Computed values

Within r²SCAN+rVV10, intermetallic BaCaNi (#11) is found to have a V/N of 34 A^3/atom.
Mg₅ZnS₂Se₂Te₂ (#1) was studied in PET-OMAD-S (machine-learned potential), where its lowest optical phonon frequency at Γ (imaginary shown as negative) equals 45.25 cm^-1.